DFT results

[HSE06] Hg3BeS4 [Cm], neutral vacancy on the S sublattice (V_{S}) (site 4 of 4), 32-atom supercell, elemental reference states (remark: doubtful: it includes the strain energy of another functional's geometry): defect formation energy = 0.9 eV
[MS0] ordered Mg0.5Zn0.5Pd [I4/mmm], neutral vacancy on the Zn sublattice (V_{Zn}), 32-atom supercell, elemental reference states (remark: doubtful: it includes the strain energy of another functional's geometry): defect formation energy = 2.1 eV
[r²SCAN] SrCsF3 [P4/mbm], neutral native Cs interstitial (Cs_{i}), 30-atom supercell, elemental reference states: defect formation energy = 4.3 eV
[MS-B86bl] Fe3Zr2Ge [P63/mmc], neutral vacancy on the Zr sublattice (V_{Zr}), 36-atom supercell, elemental reference states (remark: doubtful: it includes the strain energy of another functional's geometry): defect formation energy = 3.0 eV
[PBEsol] Hf6ScN8 [Fm-3m], neutral vacancy on the Hf sublattice (V_{Hf}), 30-atom supercell, elemental reference states: defect formation energy = 5.9 eV
[rVV10] V2PdS2Se4 [C2/m], neutral Pd on the S site (Pd_{S}), 27-atom supercell, elemental reference states: defect formation energy = 1.6 eV
[r²SCAN+rVV10] Mn2ZrLiSe6 [P-3m1], neutral Li on the Mn site (Li_{Mn}), 30-atom supercell, elemental reference states: defect formation energy = 0.7 eV
[PBEsol] ordered Cd0.375Zn0.625Se [Pmm2], neutral Cd on the Zn site (Cd_{Zn}) (site 1 of 5), 32-atom supercell, elemental reference states: defect formation energy = 0.2 eV
[PET-MAD-S 1.6 (machine-learned potential)] InAu2Ba [R-3m], neutral vacancy on the Au sublattice (V_{Au}), 32-atom supercell, elemental reference states: defect formation energy = 0.9 eV
[PET-OMAD-S (machine-learned potential)] Y6C3Se2 [C2/m], neutral B interstitial (B_{i}), 33-atom supercell, elemental reference states: defect formation energy = 0.8 eV
[r²SCAN+D3(BJ)] ordered Ge1.5Si3.5C [P3m1], neutral O interstitial (O_{i}), 36-atom supercell, elemental reference states (remark: doubtful: the cells may differ in a second way, such as a distortion that only some of them made, so their differences needn't come from the stated change): defect formation energy = -3.1 eV
[LDA] HgCd2Te3 [Cm], neutral vacancy on the Te sublattice (V_{Te}) (site 1 of 6), 36-atom supercell, elemental reference states: defect formation energy = 2.6 eV